Calculated properties

Crystal & System & Functional & Remark & Free energy of adsorption with harmonic vibrational contributions at 200 °C and 10 Pa [eV] & Free energy of adsorption with harmonic vibrational contributions at 300 °C and 10 Pa [eV] & Free energy of adsorption with harmonic vibrational contributions at 400 °C and 10 Pa [eV] \\
\hline
PF3* on the Ni-terminated δ-Ni2Si(100) surface (axes b < a < c) & - & RPBE//rev-vdW-DF2 & the same calculation in rev-vdW-DF2 missed its lab check on binding energies & 0.10 & 0.35 & 0.59 \\
WF3 adsorbed on Si-terminated tetragonal WSi2(112) & - & optB88-vdW//rev-vdW-DF2 & the same calculation in rev-vdW-DF2 missed its lab check on binding energies; some starts fell apart, so it may be short-lived & -2.46 & -2.16 & -1.88 \\
CH3NC(CH3)NCH2 adsorbed on Al/Ni-terminated NiAl(110) & - & RPBE//rev-vdW-DF2 & the same calculation in rev-vdW-DF2 missed its lab check on binding energies & 0.53 & 0.83 & 1.13 \\
Mo(C6H6)(CO)3 adsorbed on Mo(110) & - & r2SCAN+rVV10//rev-vdW-DF2 & the same calculation in rev-vdW-DF2 missed its lab check on binding energies & -4.31 & -3.97 & -3.64 \\
AlH2(CH3) adsorbed on the (110) facet of Al3Ta with Al as the terminating layer & - & r2SCAN+rVV10//rev-vdW-DF2 & the same calculation in rev-vdW-DF2 missed its lab check on binding energies & -1.10 & -0.83 & -0.56 \\
Ru(C6H6)(chd) adsorbed on Ru/Si-terminated CsCl-type RuSi(110) & chd: 1,3-cyclohexadiene & optB88-vdW//rev-vdW-DF2 & the same calculation in rev-vdW-DF2 missed its lab check on binding energies & 0.44 & 0.71 & 0.98 \\
cod adsorbed on Rh(211) & cod: 1,5-cyclooctadiene & optB88-vdW//rev-vdW-DF2 & the same calculation in rev-vdW-DF2 missed its lab check on binding energies & -1.32 & -1.03 & -0.74 \\
CH3CH2CH2CH3 adsorbed on the Ru (10-15) facet & - & optB88-vdW//rev-vdW-DF2 & the same calculation in rev-vdW-DF2 missed its lab check on binding energies & 0.34 & 0.58 & 0.82 \\
CH2CHI adsorbed on the Ir (111) facet & - & optB88-vdW//rev-vdW-DF2 & the same calculation in rev-vdW-DF2 missed its lab check on binding energies; some starts fell apart, so it may be short-lived & -0.43 & -0.15 & 0.13 \\
SiHF3* on the Si-terminated hexagonal MoSi2(10-11) surface & - & rev-vdW-DF2 & this method missed its lab check on binding energies & 0.86 & 1.07 & 1.28 \\
Al(acac)Cl2 fragment (acac = acetylacetonate) on the Al/Sc-terminated Al3Sc(111) surface & acac: acetylacetonate & rev-vdW-DF2 & this method missed its lab check on binding energies & -0.42 & -0.11 & 0.19 \\
CH3 adsorbed on the (111) facet of CoSi2 with Si as the terminating layer & - & optB88-vdW//rev-vdW-DF2 & the same calculation in rev-vdW-DF2 missed its lab check on binding energies & -1.07 & -0.83 & -0.59 \\
SiHI3/C49-TiSi2(021) (Si-terminated, a < c < b) & - & r2SCAN+rVV10//rev-vdW-DF2 & the same calculation in rev-vdW-DF2 missed its lab check on binding energies & 0.77 & 1.03 & 1.29 \\
Al(C2H5)F2 adsorbed on the Al/Co-terminated CoAl(110) surface & - & RPBE//rev-vdW-DF2 & the same calculation in rev-vdW-DF2 missed its lab check on binding energies & 0.46 & 0.74 & 1.01 \\
Ni(CH2CHCH2)2 adsorbed on Ni/Si-terminated NiSi(111) & - & r2SCAN+rVV10//rev-vdW-DF2 & the same calculation in rev-vdW-DF2 missed its lab check on binding energies & -2.13 & -1.85 & -1.56 \\
AlF3 adsorbed on the Al/Rh-terminated RhAl(110) surface & - & r2SCAN+rVV10//rev-vdW-DF2 & the same calculation in rev-vdW-DF2 missed its lab check on binding energies & -1.01 & -0.76 & -0.51 \\
cyclo[CH(SiI3)CHCHCHCH]* on Si-terminated IrSi(011) (lattice axes b < a < c) & - & rev-vdW-DF2 & this method missed its lab check on binding energies & -0.33 & 0.00 & 0.33 \\
SiCl4 adsorbed on Si-terminated TiSi(210) (axes b < c < a) & - & optB88-vdW//rev-vdW-DF2 & the same calculation in rev-vdW-DF2 missed its lab check on binding energies & 0.52 & 0.76 & 0.99 \\
adsorbed HCl on the Si-terminated (011) facet of PtSi (axes chosen so that b < a < c) & - & rev-vdW-DF2 & this method missed its lab check on binding energies & 0.72 & 0.91 & 1.10 \\
SiHF3 adsorbed on Si-terminated Mo5Si3(110) & - & optB88-vdW//rev-vdW-DF2 & the same calculation in rev-vdW-DF2 missed its lab check on binding energies; some starts fell apart, so it may be short-lived & 0.79 & 1.00 & 1.21 \\
Ni(acac)2 adsorbed on Si-terminated NiSi2(111) & acac: acetylacetonate & rev-vdW-DF2 & this method missed its lab check on binding energies & -0.38 & -0.08 & 0.21 \\
SiH3Br adsorbed on the (110) facet of Mo3Si with Si as the terminating layer & - & RPBE//rev-vdW-DF2 & the same calculation in rev-vdW-DF2 missed its lab check on binding energies; some starts fell apart, so it may be short-lived & 0.34 & 0.60 & 0.85 \\
C2H6 adsorbed on the N/Ti-terminated TiN(100) surface & - & optB88-vdW//rev-vdW-DF2 & the same calculation in rev-vdW-DF2 missed its lab check on binding energies & 0.66 & 0.86 & 1.05 \\
HiPr-amd adsorbed on Cu(111) & HiPr-amd: N,N'-diisopropylacetamidine & optB88-vdW//rev-vdW-DF2 & the same calculation in rev-vdW-DF2 missed its lab check on binding energies & 0.18 & 0.47 & 0.76 \\
CH3C(CH2)OH adsorbed on the Ni (111) facet & - & r2SCAN+rVV10//rev-vdW-DF2 & the same calculation in rev-vdW-DF2 missed its lab check on binding energies & -0.01 & 0.25 & 0.52 \\
adsorbed AlH2(CH3) on the Al-terminated γ-TiAl(110) surface & - & rev-vdW-DF2 & this method missed its lab check on binding energies & -0.74 & -0.48 & -0.23 \\
Al(Me-amd)Cl2 surface species on Al/Ir-terminated IrAl(110) & Me-amd: N,N'-dimethylacetamidinate & rev-vdW-DF2 & this method missed its lab check on binding energies & -0.42 & -0.07 & 0.27 \\
SiF4 adsorbed on Si-terminated ZrSi2(021) (axes c < a < b) & - & rev-vdW-DF2 & this method missed its lab check on binding energies & 0.86 & 1.07 & 1.28 \\
C2H6 adsorbed on Al-terminated Al3Ti(110) & - & rev-vdW-DF2 & this method missed its lab check on binding energies & 0.73 & 0.91 & 1.08 \\
TiI3 adsorbed on Si/Ti-terminated Ti5Si3(0001) & - & rev-vdW-DF2 & this method missed its lab check on binding energies & -3.50 & -3.21 & -2.93 \\
CH3NCH2 adsorbed on the (100) facet of RuAl with Al as the terminating layer & - & RPBE//rev-vdW-DF2 & the same calculation in rev-vdW-DF2 missed its lab check on binding energies & 0.43 & 0.70 & 0.97 \\